| crystal | symmetry | functional | B0 [GPa] |
|---|---|---|---|
| HfZrRuNi | P4mm | SevenNet-l3i5 (machine-learned potential) | 171 |
| Al2ZnTa | #139 | SevenNet-l3i5 (machine-learned potential) | 133 |